r2SCAN meta-GGA run on Be6BN4(11-20) slab (space group #156) finished: ionization potential (IP) = 3.22 eV
DFT-LDA run on KNaCaY2ZrSb2TeBr2 (space group #129) finished: ρ = 4.97 g/cm³, decomposition energy (negative if stable) = 50 meV/atom, Fermi-level density of states = 0.36 per eV per atom